TiSi2 in No. 63, oxygen atoms inserted at random interstitial positions, 12.1 per 100 lattice sites, begun on the site that a later DFT search found, atoms at rest, averaged over directions
functional: r²SCAN + Kubo-Greenwood on PBEsol geometries
remark: not checked against measurements
residual electrical resistivity: 210 μΩ·cm
specific residual resistivity of the defects ρ_0/c: 17 μΩ cm per % of sites

OsSi in No. 221, osmium atoms randomly occupying silicon lattice sites, Mott two-current model, 6.1 in every 100 lattice sites, equivalent to 12% of Si sites, spins initialized ferromagnetically, lattice vibrations neglected, direction-averaged
functional: r²SCAN + Kubo-Greenwood on PBEsol geometries
remark: spin mixing could raise it; spin-orbit coupling, which is left out, would probably raise it; this functional tends to overestimate metals' moments; relaxed without spin
residual electrical resistivity: 168 μΩ·cm
specific residual resistivity of the defects ρ_0/c: 27 μΩ cm per % of sites

YAl3 in No. 194, random vacancies on the Al sublattice, concentration 8% on the aluminum sublattice, 6.2 per 100 sites overall, frozen ions, orientationally averaged
functional: PBEsol + Kubo-Greenwood
residual electrical resistivity: 89.3 μΩ·cm
specific residual resistivity of the defects ρ_0/c: 14 μΩ cm per % of sites

Zr2Si in No. 140, silicon atoms randomly occupying zirconium lattice sites, concentration 9% on the zirconium sublattice, 6.2 per 100 sites overall, frozen ions, orientationally averaged
functional: PBEsol + Kubo-Greenwood
residual electrical resistivity: 117 μΩ·cm
specific residual resistivity of the defects ρ_0/c: 19 μΩ cm per % of sites

AlRu in No. 221, tin atoms randomly occupying aluminum lattice sites, concentration 24% on the aluminum sublattice, 11.8 per 100 sites overall, frozen ions, orientationally averaged
functional: PBEsol + Kubo-Greenwood
remark: the extrapolation to zero broadening is over 20% unsure
residual electrical resistivity: 2.8 μΩ·cm
specific residual resistivity of the defects ρ_0/c: 0.24 μΩ cm per % of sites

CoSi in No. 198, carbon atoms inserted at random interstitial positions, 3.1 per 100 host sites, ferromagnetic initial configuration, static lattice, directionally averaged, two-current model
functional: LDA + Kubo-Greenwood on PBEsol geometries
remark: not checked against measurements; spin mixing could raise it; unreliable and perhaps mostly an artifact, as the method gives even the perfect crystal a sizable resistivity; the host has few or slow carriers, so it may be off severalfold; the interstitials may not be on their most stable site; another site could change it twofold or more
residual electrical resistivity: 395 μΩ·cm
specific residual resistivity of the defects ρ_0/c: 130 μΩ cm per % of sites

Co in No. 194, oxygen atoms inserted at random interstitial positions, 3.1 per 100 host sites, ferromagnetic initial configuration, static lattice, directionally averaged, two-current model
functional: r²SCAN + Kubo-Greenwood on PBEsol geometries
remark: not checked against measurements; spin mixing could raise it; functionals differ widely on it; this functional tends to overestimate metals' moments
residual electrical resistivity: 28.7 μΩ·cm
specific residual resistivity of the defects ρ_0/c: 9.2 μΩ cm per % of sites

Al in No. 225, zirconium atoms randomly occupying aluminum lattice sites, c = 2.9/100 per lattice site, no phonons, direction-averaged
functional: r²SCAN + Kubo-Greenwood on PBEsol geometries
residual electrical resistivity: 14.8 μΩ·cm
specific residual resistivity of the defects ρ_0/c: 5.1 μΩ cm per % of sites

NiAl in Pm-3m, randomly placed F atoms on Ni sites, 2.8 per 100 lattice sites, or 6% of the Ni sites, atoms at rest, averaged over directions
functional: LDA + Kubo-Greenwood on PBEsol geometries
remark: many defects may have changed form on relaxing
residual electrical resistivity: 28.7 μΩ·cm
specific residual resistivity of the defects ρ_0/c: 10 μΩ cm per % of sites